Computed values

crystal, symmetry, method, states at the Fermi level [per eV per atom]
intermetallic ScHfZn₂, P4/mmm, DFT (r2SCAN), 0.69